trigonal NbTaC [P3m1, #156], vanadium substituting for Nb, with 25% vanadium by PBEsol => lattice parameter along the a axis 3.076 angstrom, c 4.893 angstrom, mean distance between the dopant and its 3 nearest neighbours 2.076 angstrom, relative change in mean atomic volume -2.578 %